Calculated properties

- Sn3Si5 in R3m, +2% biaxial strain in the (0001) plane: r2SCAN (remark: doubtful) electronic density of states near the Fermi level (within about 0.2 eV) 0.021 states/eV per atom
- K2FeCoSe4 in C2, monoclinic: PBE electronic density of states near the Fermi level (within about 0.2 eV) 0.487 states/eV per atom, spin polarization near the Fermi level 82.23 %, max. atomic spin moment ms 2.754 μ_B
- TiAu2 in I4/mmm, +1.6% biaxial strain in the (001) plane: LDA electronic density of states near the Fermi level (within about 0.2 eV) 0.704 states/eV per atom, average vF 1.527 10⁵ m/s, max. atomic spin moment ms 0.000 μ_B
- Mn6RuPd in P-6m2, +1.5% biaxial strain in the (0001) plane: PBE electronic density of states near the Fermi level (within about 0.2 eV) 1.113 states/eV per atom
- DyScTe2 in R-3m, rhombohedral: PBE electronic density of states near the Fermi level (within about 0.2 eV) 4.310 states/eV per atom, average vF 0.613 10⁵ m/s, spin polarization near the Fermi level -88.23 %, max. atomic spin moment ms 4.493 μ_B
- ReSSe in P63mc, hexagonal: r2SCAN electronic density of states near the Fermi level (within about 0.2 eV) 0.691 states/eV per atom
- LiCo2GaO4 in C2/m, monoclinic, +1% biaxial strain in the (001) plane: PBE (remark: doubtful) electronic density of states near the Fermi level (within about 0.2 eV) 0.077 states/eV per atom
- Hf9Zr in P-6m2, hexagonal: PW91 electronic density of states near the Fermi level (within about 0.2 eV) 0.744 states/eV per atom
- tungsten disilicide (WSi2) in Fm-3m, cubic: rSCAN electronic density of states near the Fermi level (within about 0.2 eV) 0.761 states/eV per atom
- A15 trivanadium silicide in Pm-3n, cubic: PBE electronic density of states near the Fermi level (within about 0.2 eV) 1.491 states/eV per atom
- PdNiGe2 in Pmn21, orthorhombic, +4.5% uniaxial strain along [001]: PBE electronic density of states near the Fermi level (within about 0.2 eV) 0.309 states/eV per atom
- Pb2TiRuO6 in Pmm2, orthorhombic, on the lattice of Ba2TiRuO6: PBE electronic density of states near the Fermi level (within about 0.2 eV) 0.359 states/eV per atom
- LaZrBr2 in R3m, rhombohedral, +0.5% biaxial strain in the (0001) plane: LDA (remark: doubtful: the average over energy may be far from the value at the Fermi level itself, and can even change the other way) electronic density of states near the Fermi level (within about 0.2 eV) 1.125 states/eV per atom
- zirconium diboride (ZrB2) in P6/mmm, hexagonal, on the lattice of AlB2: revPBE electronic density of states near the Fermi level (within about 0.2 eV) 0.091 states/eV per atom
- CuCoNi2 in F-43m: LDA (VWN) electronic density of states near the Fermi level (within about 0.2 eV) 1.146 states/eV per atom, average vF 1.763 10⁵ m/s, spin polarization near the Fermi level -68.83 %, max. atomic spin moment ms 1.620 μ_B
- Ti2CSi in R-3m, rhombohedral, +1.6% biaxial strain in the (0001) plane: LAK electronic density of states near the Fermi level (within about 0.2 eV) 0.436 states/eV per atom, average vF 4.535 10⁵ m/s